B2 CuZn, (110) slab, 6.3 Å thin film | revPBE+D3(BJ) (remark: doubtful: it includes the strain energy of another functional's geometry) | surface energy: 2.16 J/m²
Ag1 Al5 (P2/m), (001) slab, 6.9 Å thin film | PBE+D3(BJ) (remark: doubtful: it includes the strain energy of another functional's geometry) | surface energy: 1.24 J/m²
Ag1 Cu1 Sn1 (I4/mmm), (001) slab, 18.9 Å thin film | r²SCAN | work function: 4.45 eV
Mg3ZnO4 (Pm-3m), neutral Zn vacancy, 32-atom cell | LDA (remark: doubtful) | net spin moment of the cell: 0.301 μB | largest spin moment on one atom: 0.026 μB
Ti2GeSi3 (C2), (100) surface, 8.5 Å film | r²SCAN | surface energy: 1.77 J/m²
Na3 Pb2 (C2/m), (110) slab, 5.1 Å thin film | PBE (remark: doubtful) | density of states within about 0.2 eV of the Fermi level: 0.437 states/eV per atom
ordered Bi2Se1.5STe0.5 (Cm) | PBE+D3(BJ) (remark: doubtful: the gap is so narrow that the bands may be inverted) | hole mass (harmonic mean over directions): 0.174 m_e
VO2(R), (100) slab, 4.6 Å thin film | LDA (remark: doubtful: it includes the strain energy of another functional's geometry) | surface energy: 1.19 J/m²
Ba3 P4 (Cc), neutral v_Ba center (site 2 of 2), simulation box of 28 atoms | PBEsol (remark: doubtful: the moment doesn't fit the electron count, so bands are partly filled on this k-mesh) | net spin moment of the cell: 0.546 μB | largest spin moment on one atom: 0.049 μB
As4 Ga3 In3 P2 (Pm), Si_P center (next to 1 Ga and 3 In), 1 out of 4 | vdW-DF-C09 | calculated gap between filled and empty levels: 0.000 eV
V3C2F (P-4m2) | SCAN | density of states within about 0.4 eV of the Fermi level: 0.557 states/eV per atom | spin polarisation near the Fermi level: 13.16 % | largest spin moment on one atom: 1.227 μB
ordered W0.5Mo0.5Se2 (P-6m2), neutral Cu_i center, simulation box of 24 atoms | GFN1-xTB (tight binding) | calculated gap between filled and empty levels: 0.000 eV